Ca2PF in Pmmn, orthorhombic (+2% biaxial strain parallel to (001)) was studied in r2SCAN (remark: without LO-TO splitting), where its highest optical phonon frequency at Γ equals 331 cm-1.

SnSe2 in R-3m, rhombohedral (at 4.5 GPa) was studied in rVV10 (remark: without LO-TO splitting), where its highest optical phonon frequency at Γ equals 230 cm-1.

BaSr2Ca2O5 in C2/m was studied in PBEsol (remark: without LO-TO splitting), where its highest optical phonon frequency at Γ equals 440 cm-1.

BeHgGeSe4 in I-4, tetragonal was studied in HISS (remark: without LO-TO splitting), where its highest optical phonon frequency at Γ equals 497 cm-1.

Within PET-OMAD-S (machine-learned potential), Zr4W4Al3Ga in Amm2, orthorhombic (remark: without LO-TO splitting) is found to have a highest optical phonon frequency at Γ of 364 cm-1.

Within PET-OMAD-S (machine-learned potential), In2Ga2As3Sb in P3m1 (remark: without LO-TO splitting) is found to have a highest optical phonon frequency at Γ of 241 cm-1.

Within HSE06, NaTl2TaO4 in Cm, monoclinic (remark: without LO-TO splitting) is found to have a highest optical phonon frequency at Γ of 848 cm-1.

Within PBEsol, RbCsMgBrCl3 in I4mm (+3% biaxial strain in the (001) plane) (remark: without LO-TO splitting) is found to have a highest optical phonon frequency at Γ of 291 cm-1.

Fr4CuBr3 in Cmmm, orthorhombic was studied in PBEsol (remark: without LO-TO splitting), where its highest optical phonon frequency at Γ equals 79 cm-1.

AlB2N3 in P3m1, trigonal (-1% biaxial strain parallel to (11-20)) was studied in r2SCAN (remark: without LO-TO splitting), where its highest optical phonon frequency at Γ equals 1200 cm-1.

Li4RaSb2 in R-3m (-1% biaxial strain in the (0001) plane) was studied in PET-MAD-S 1.6 (machine-learned potential) (remark: without LO-TO splitting), where its highest optical phonon frequency at Γ equals 372 cm-1.

HfTiCu in I4mm, tetragonal (uniaxial [100] strain of -3%) was studied in PET-OMat-S (machine-learned potential) (remark: without LO-TO splitting), where its highest optical phonon frequency at Γ equals 240 cm-1.

PtPdNi2Si2 in P4mm, tetragonal was studied in PET-OMat-S (machine-learned potential) (remark: without LO-TO splitting), where its highest optical phonon frequency at Γ equals 440 cm-1.

Ag9Li in P4/mmm, tetragonal was studied in PBEsol (remark: without LO-TO splitting), where its highest optical phonon frequency at Γ equals 352 cm-1.

ZrTiNi2Ge4 in P4mm, tetragonal (at 10 GPa) was studied in r2SCAN (remark: without LO-TO splitting), where its highest optical phonon frequency at Γ equals 302 cm-1.

Within PBEsol, Bi3PS2 in Immm, orthorhombic (remark: without LO-TO splitting) is found to have a highest optical phonon frequency at Γ of 218 cm-1.